DFT results

Crystal; Symmetry; System; measured; Functional; Calculated E_gap [eV]
Ge2Sc2Se5; P-3m1; on the lattice of Ge2Ga2Se5; -; hybrid DFT (HSE06); 1.12
AlB3N2P2; -; two-dimensional crystal, biaxially strained in plane by -3%; -; DFT (PBEsol); 0.99
MnFe2Ni3; No. 10; (001) in-plane biaxial strain of +3%; -; DFT (r2SCAN); 0.00
cinnabar-type mercury telluride; -; (0001) in-plane biaxial strain of +1%; unstrained HgTe (F-43m): band gap = 0.0 eV (300 K); DFT (r2SCAN); 1.10
LaYAl2O6; R32; +5.4% shear strain between [1-100] and [0001]; -; DFT (PBE); 3.88
CdZnW2O8; No. 3; [010] axis strained uniaxially by +1.5%; -; HSE06@PBE; 4.66
Mo3CrS4Se4; P3m1; -; -; DFT (PBE); 0.00
GaSc3O6; R3; -; -; GW (G₀W₀@PBE); 6.46
double perovskite Ba2ScNbO6; Fm-3m; -; -; hybrid DFT (HSE06); 4.13
Li2CaMn3O8; R-3m; -; -; hybrid DFT (HSE06); 3.43
Zn2GeHfO6; No. 146; -; -; DFT (LDA); 2.73
Ag2IBr; No. 38; -; -; HSE06@PBE; 1.28
TiO2 (titanium dioxide); No. 137; constrained to the ZrO2 lattice; unstrained TiO2 (phase not stated): band gap = 3.2 eV (pure); GW (G₀W₀@PBE); 2.85
Pd4GeSi; No. 12; P = 6 GPa; -; DFT (PBEsol); 0.00
beta-lead(II) fluoride; -; -; band gap = 5.0 eV (CaF2 type, approximate); HSEsol; 5.68
BiAs3Se2Te4; -; two-dimensional crystal, constrained to the BiSb3Se2Te4 lattice; -; hybrid DFT (HSE06); 0.75